Computed values

| crystal | theory | remark | ΔEr (each adsorbed species calculated separately) [eV] |
|---|---|---|---|
| CH3C(CH2)CHC(CH2)(CH3)O* fragmentation step giving CH3C(CH)CH2* + CH3C(CH2)O* on an Ru(10-15) slab | rev-vdW-DF2 | not checked against measurements | -0.75 |